r²SCAN+rVV10 predicts that C18H12MnN2O4 in P-1 has an energy above hull (E_hull) of 203 meV per atom, a cohesive energy of the solid of 5.42 eV per atom and a theoretical density of 1.59 g cm⁻³.
r²SCAN predicts that MgNi6As3P in P-6m2 has a colour parameter L* of 73, a CIE 1976 a* coordinate of 3, a b* (CIELAB color) of 4 and a chroma (C*_ab) of 5.